Q: What does PBEsol give for hexagonal BaNiO3 (space group P63mc, no. 186) (remark: doubtful)?
A: The mean electronic relative permittivity is 6.335 and the long-wavelength refractive index (mean over directions) is 2.517.

Task: estimate the r2SCAN result for cubic LiSr4B3N6 (space group Im-3m, no. 229).
Answer: mean electronic relative permittivity 3.888, long-wavelength refractive index (mean over directions) 1.972 and birefringence (extraordinary less ordinary index) 0.000

Task: estimate the SG4 result for tetragonal ordered ZnS0.75Se0.25 (space group P-4m2, no. 115).
Answer: mean electronic relative permittivity 6.364, long-wavelength refractive index (mean over directions) 2.523 and birefringence (extraordinary less ordinary index) -0.008

Task: estimate the r2SCAN+D3(BJ)-ATM result for ZnAlBO4 (space group I-4) (at 12 GPa).
Answer: mean electronic relative permittivity 2.982, long-wavelength refractive index (mean over directions) 1.727 and birefringence (extraordinary less ordinary index) -0.004